rev-vdW-DF2 run on (101)-oriented alpha-cristobalite SiO2 with 4.9 Q3 Si-OH surface sites per nm², band of the O-H stretch of OH bonded to La (one mode per cell) at the reacting site after the step La-O-H* + HfCl4 → La-O-HfCl3* + HCl (earlier: LaCp3 binds at O-H and loses Cp as CpH, then H2O replaces the grafted group's Cp with OH, releasing CpH (twice)), A_cell = 1.6 nm² (remark: the product may have lower forms) finished: mean length of the bonds involved in the stretch = 0.968 Å
rev-vdW-DF2 run on a-InGaZnO4 (6.9 OH/nm²), band of the O-H stretch of OH bonded to two Zn (mixed with the O-H stretch of OH bonded to Ga and In; one mode per cell) at the reacting site after the step O-H* + O-SiH3* → (O)2SiH2* + H2 (earlier: SiH3(NiPr2) binds at O-H and loses NiPr2 as HNiPr2), A_cell = 1.2 nm² (remark: one small patch, and a learned potential made the glass; the product may have lower forms) finished: mean length of the bonds involved in the stretch = 0.975 Å
rev-vdW-DF2 run on otherwise hydrogen-covered silicon (110) face, band of the Si-H stretch of SiH bonded to three Si (one mode per cell) beside the reacting site before the step SbH3(g) → SbH2* + H* (at two bonded surface atoms (bare Si and bare Si)), A_cell = 1.3 nm² finished: mean length of the bonds involved in the stretch = 1.506 Å